Computed values

When CO adlayer on the Mo(111) surface (supercell area of 1.2 nm²) is calculated with rev-vdW-DF2, the Φ at 0.8 adsorbates per nm² is 4.44 eV, the mean Bader charge per adsorbate at 0.8 per nm² is -1.11 e, the Φ at 3.3 adsorbates per nm² is 4.95 eV, the mean Bader charge per adsorbate at 3.3 per nm² is -1.15 e, the Φ at 5.8 adsorbates per nm² is 5.48 eV and the mean Bader charge per adsorbate at 5.8 per nm² is -1.05 e.
When randomly placed Ni vacancies in Ni2Al3 in P-3m1 (12.0 per 100 lattice sites, or 30% of the Ni sites, atoms at rest, averaged over directions) is calculated with PBEsol + Kubo-Greenwood (remark: not checked against measurements), the residual resistivity ρ_0 is 49.2 micro-ohm cm and the concentration-normalised residual resistivity of the defects is 4.1 μΩ cm per % of sites.
We ran DFT (r2SCAN) on one N atom replacing one O atom in a-InGaZnO4 at a reduced density of 5.53 g/cm³ (fourfold O site in the pristine host, with Ga at 1.87 Å and In at 2.11, 2.24 and 2.42 Å) (remark: a learned potential made the glass; not checked against measurements, and a related check on crystals missed; a single hole may be bound too weakly; one site in one model; includes a lasting rearrangement of the glass) and found that its donor level (+1/0) below E_c is 0.12 eV and its donor level (+1/0) above E_v is 1.13 eV.
We ran PW6B95-D3(BJ)//ωB97X-D3(BJ) on an intermediate of the gas-phase ligand exchange Al(CH3CH(CH3)O)(CH3)2 + AlCl3 → Al(CH3)2Cl + Al(CH3CH(CH3)O)Cl2 (in the singlet state, with the new bonds and those yet to be cleaved) (remark: not checked against measurements) and found that its enthalpy minus the summed enthalpies of the isolated reactants, all at 298 K is -229.2 kJ/mol.